First-principles data

According to RPBE, S solute occupying an interstitial site at a Σ75 (3 -4 0)/(2 -11 10) asymmetric boundary in bcc Mo, θ = 52.2° (site at rank 3 of 93 in descending stability according to a machine-learned interatomic potential, solute atoms per area 0.67 nm⁻²) (remark: not checked against measurements) has an E_seg relative to the most stable site in bulk Mo (negative if bound) of -2.58 eV.